{"compound": "SrMg2F6", "space_group": "P-31m", "system": "Cd substituting for Mg, 1 in 6", "method": "hybrid DFT (HSE06)", "calculated largest energy gap near the Fermi level [eV]": 7.855, "calculated energy gap between occupied and unoccupied states [eV]": 7.855}
{"compound": "La2RuAlO6", "space_group": "R-3, #148", "system": "(11-20)-oriented surface, 5.5 Å film", "method": "r²SCAN+D3(BJ)-ATM", "maximum atom-resolved spin moment [Bohr magnetons]": 1.807}
{"compound": "AgBrCl", "system": "neutral Ag vacancy in a sheet, 36-atom cell", "method": "DFT-PBEsol", "DOS near EF (about ±0.4 eV) [states/eV per atom]": 0.699}
{"compound": "La5Ni2Sb", "space_group": "Fmmm", "method": "DFT-PBEsol", "cell parameter a [angstrom]": 11.27, "unit cell dimension b [angstrom]": 11.29, "lattice parameter c [angstrom]": 13.46}
{"compound": "Ti6TaIn5", "space_group": "Cmmm", "method": "WC", "DOS near EF (about ±0.4 eV) [states/eV per atom]": 0.965}
{"compound": "Al2B4N5As", "space_group": "R3", "system": "Cd substituting for Al (site 2 of 2), 1 in 8", "method": "DD-PBE0", "calculated largest energy gap near the Fermi level [eV]": 3.174, "calculated energy gap between occupied and unoccupied states [eV]": 1.132, "total spin moment per cell [Bohr magnetons]": 1, "maximum atom-resolved spin moment [Bohr magnetons]": 0.130}
{"compound": "AlGeTe3", "system": "free-standing 2D crystal", "method": "r²SCAN+D3(BJ)", "valence band maximum below the vacuum level [eV]": 5.6}
{"compound": "TaMo4S10", "space_group": "Cm, #8", "system": "free-standing 2D crystal, 2 layers", "method": "rVV10", "DOS near EF (about ±0.2 eV) [states/eV per atom]": 0.262}